Calculations on ordered Sn$_{0.25}$Ge$_{0.75}$ (space group P$\bar{3}$m1) ((0001) biaxial strain, ε = +0.8%) with LDA yield a lowest optical phonon at the zone centre (negative if imaginary) of 40.42 cm⁻¹.